Simulation summary

When a neutral missing Se atom (VSe) (site 1 of 4) in trigonal ordered Mg$_{0.125}$Cd$_{0.875}$Se$_{0.5}$Te$_{0.5}$ (P3m1) (48-atom supercell, referenced to the pure elements) is calculated with MACE-MPA-0 (machine-learned potential), the ΔE$_f$ is 2.67 eV.
When the (10$\bar{1}$0) surface of rhombohedral Sc$_2$Au$_4$ZnGa (R$\bar{3}$m) (5.3 Å thick) is calculated with r2SCAN+SOC, the workfunction is 4.43 eV.